Calculated properties

## Ir2NpGe2 (I4/mmm)
HISS results
theoretical band gap: 0.00 eV

## FeRb2O4 (Cmcm)
DFT-PBEsol results
hole mass (harmonic mean over directions): 2.268 m_e
largest spin moment on one atom: 1.253 μB